Computed values

We ran LAK on oxygen vacancy in TiN(001)/a-SiO₂/TiN(001) stack with 1.7 extra O atoms per nm² (3.9 Å from the electrode's outer plane at interface 1, in the amorphous SiO2, at a site bonded to 2 Si, 8.6×10¹³ per cm²) (remark: one site in one model; not checked against measurements) and found that its formation energy at the electrode's Fermi level (against O2 molecules) is 5.63 eV, its scavenging energy to move this site's O into the electrode (negative if favourable) (on an inner site of the electrode's N, which is pushed towards the interface or into it) is 3.43 eV, its scavenging energy to move this site's O into the electrode (negative if favourable) (in a vacancy of N that the electrode already has) is 1.11 eV and its energy to move this site's O to the nearer interface (negative if favourable) is 1.64 eV. When substitutional Al at the Ti site in an amorphous Ta₂O₅ stack between TiN(001) electrodes with 5.2 extra O/nm² (in the electrode's outer plane at interface 1, at a site bonded to 5 N + 1 O, 8.6×10¹³ per cm²) is calculated with LAK (remark: one site in one model; not checked against measurements), the formation energy at the electrode's Fermi level (against fcc Al and hcp Ti) is 1.71 eV. We ran LAK on substitutional La at the Al site in an amorphous Al₂O₃ stack between TiN(001) electrodes with 5.2 extra O/nm² (3.6 Å from the electrode's outer plane at interface 1, in the amorphous Al2O3, at a site bonded to 1 N + 5 O, 8.6×10¹³ per cm²) (remark: one site in one model; the defect moves or rebonds away from this site; includes a wider rearrangement of the stack; not checked against measurements) and found that its formation energy at the electrode's Fermi level (against double hcp La and fcc Al) is -2.64 eV. When Si_Hf in the TiN(001)/m-HfO₂(010)/TiN(001) stack with 3.7 excess O per nm² (3.6 Å from the electrode's outer plane at interface 1, in the monoclinic HfO2, at a site bonded to 6 O, 9.4×10¹³ per cm²) is calculated with r2SCAN (remark: one site in one model; includes a wider rearrangement of the stack; not checked against measurements), the formation energy at the electrode's Fermi level (against Si and hcp Hf) is 2.81 eV. We ran LAK on substitutional La_Hf in a Mo(110)/m-HfO₂(010)/Mo(110) stack with 5.6 excess O atoms per nm² (8.0 Å from the electrode's outer plane at interface 1, in the monoclinic HfO2, at a site bonded to 7 O, 9.4×10¹³ per cm²) (remark: one site in one model; not checked against measurements) and found that its formation energy at the electrode's Fermi level (against double hcp La and hcp Hf) is 1.63 eV. We ran r2SCAN on N substituting for O in a stack of amorphous HfO₂ sandwiched between W(110) electrodes, with 6.2 nm⁻² of excess O (9.4 Å from the electrode's outer plane at interface 1, in the amorphous HfO2, at a site bonded to 4 Hf, 8.8×10¹³ per cm²) (remark: one site in one model; includes a wider rearrangement of the stack; not checked against measurements) and found that its formation energy at the electrode's Fermi level (against N2 molecules and O2 molecules) is 2.69 eV. When a Ru vacancy in a stack of amorphous SiO2 between Ru(0001) electrodes with 1.1 more O per nm² (in the electrode's outer plane at interface 1, at a site bonded to 1 O + 9 Ru, 10.5×10¹³ per cm²) is calculated with HSE06 (remark: one site in one model; run without spin; a hybrid's energy for a metal is a doubtful reference; not checked against measurements), the formation energy at the electrode's Fermi level (against hcp Ru) is 1.14 eV. We ran r2SCAN on a Mo vacancy in a stack of amorphous Al2O3 between Mo(110) electrodes (4.4 Å inside the electrode from interface 1, at a site bonded to 14 Mo, 8.9×10¹³ per cm²) (remark: one site in one model; not checked against measurements) and found that its formation energy at the electrode's Fermi level (against bcc Mo) is 3.17 eV. We ran PBEsol on the F_C substitutional defect in the Ti₃AlC(001)/m-HfO₂(001)/Ti₃AlC(001) heterostructure (2.1 Å inside the electrode from interface 1, at a site bonded to 6 Ti, 7.5×10¹³ per cm²) (remark: one site in one model; includes a wider rearrangement of the stack; not checked against measurements) and found that its formation energy at the electrode's Fermi level (against F2 molecules and graphite) is -1.08 eV. When interstitial O in a stack of amorphous HfO2 between TaN(001) electrodes (6.6 Å from the electrode's outer plane at interface 1, in the amorphous HfO2, 8.0×10¹³ per cm²) is calculated with r2SCAN (remark: one site in one model; the defect moves or rebonds away from this site; includes a wider rearrangement of the stack; only one void was searched; not checked against measurements), the formation energy at the electrode's Fermi level (against O2 molecules) is -4.00 eV. When Si on Zr's site in a stack of orthorhombic Hf0.5Zr0.5O2 between W(001) electrodes with 6.0 more O per nm² (3.5 Å from the electrode's outer plane at interface 1, in the orthorhombic Hf0.5Zr0.5O2, at a site bonded to 7 O, 7.5×10¹³ per cm²) is calculated with PBEsol (remark: one site in one model; the defect moves or rebonds away from this site; includes a wider rearrangement of the stack; not checked against measurements), the formation energy at the electrode's Fermi level (against Si and hcp Zr) is 3.65 eV. When Cl substituting for O in a stack of amorphous SiO₂ sandwiched between Mo(110) electrodes, with 1.8 nm⁻² of excess O (8.7 Å from the electrode's outer plane at interface 1, in the amorphous SiO2, at a site bonded to 2 Si, 8.9×10¹³ per cm²) is calculated with LAK (remark: one site in one model; the defect moves or rebonds away from this site; includes a wider rearrangement of the stack; a lone defect's would differ; not checked against measurements), the formation energy at the electrode's Fermi level (against Cl2 molecules and O2 molecules) is 4.81 eV. We ran r2SCAN on interstitial F in a stack of amorphous HfO2 and amorphous SiO2 between TiN(001) electrodes with 1.7 more O per nm² (1.8 Å from the electrode's outer plane at interface 1 (with the amorphous HfO2), 8.6×10¹³ per cm²) (remark: one site in one model; includes a wider rearrangement of the stack; not checked against measurements) and found that its formation energy at the electrode's Fermi level (against F2 molecules) is -3.50 eV. We ran PBEsol on interstitial H in a stack of monoclinic HfO2(001) between TaC(001) electrodes (1.9 Å from the electrode's outer plane at interface 1, 7.5×10¹³ per cm²) (remark: one site in one model; not checked against measurements) and found that its formation energy at the electrode's Fermi level (against H2 molecules) is -0.16 eV. When substitutional F at the O site in amorphous ZrO₂ between two Pt(111) electrodes (2.4 Å from the electrode's outer plane at interface 1, at a site bonded to 1 Pt + 3 Zr, 9.9×10¹³ per cm²) is calculated with PBEsol (remark: one site in one model; includes a wider rearrangement of the stack; not checked against measurements), the formation energy at the electrode's Fermi level (against F2 molecules and O2 molecules) is -0.87 eV. When N substituting for O in a stack of orthorhombic Hf₀.₅Zr₀.₅O₂ sandwiched between TiN(111) electrodes (1.1 Å from the electrode's outer plane at interface 1, at a site bonded to 3 Ti + 1 Zr, 6.3×10¹³ per cm²) is calculated with PBEsol (remark: one site in one model; not checked against measurements), the formation energy at the electrode's Fermi level (against N2 molecules and O2 molecules) is 2.33 eV. We ran PBEsol on interstitial hydrogen in an m-ZrO₂(010) stack contacted on both sides by TiN(001) electrodes (1.9 Å from the electrode's outer plane at interface 1, 9.2×10¹³ per cm²) (remark: one site in one model; the defect moves or rebonds away from this site; not checked against measurements) and found that its formation energy at the electrode's Fermi level (against H2 molecules) is -0.19 eV. When substitutional H at the O site in amorphous HfO₂ between two Pt(111) electrodes (1.9 Å from the electrode's outer plane at interface 1, at a site bonded to 2 Hf + 1 Pt, 9.9×10¹³ per cm²) is calculated with PBEsol (remark: one site in one model; the defect moves or rebonds away from this site; includes a wider rearrangement of the stack; its own relaxation would lower it; not checked against measurements), the formation energy at the electrode's Fermi level (against H2 molecules and O2 molecules) is 1.62 eV. When F interstitial in an amorphous Al₂O₃ stack sandwiched between TaN(001) electrodes, with 4.8 more O atoms per nm² (2.0 Å from the electrode's outer plane at interface 1, 8.0×10¹³ per cm²) is calculated with r2SCAN (remark: one site in one model; not checked against measurements), the formation energy at the electrode's Fermi level (against F2 molecules) is -3.24 eV. When substitutional N at the O site in amorphous Al₂O₃ between two W(110) electrodes (1.4 Å from the electrode's outer plane at interface 1, at a site bonded to 1 Al + 3 W, 8.8×10¹³ per cm²) is calculated with PBEsol (remark: one site in one model; not checked against measurements), the formation energy at the electrode's Fermi level (against N2 molecules and O2 molecules) is 1.94 eV.